Calculated properties

Compound, Space group, Case, Functional, Remark, Result
NaScTe₂, P6₃/mmc, -, PBEsol, -, heat of formation -1.16 eV atom⁻¹
C₄H₉PO₄S, Pc, +1% [001] uniaxial strain, r2SCAN+D3(BJ), doubtful, me* 3.27 m₀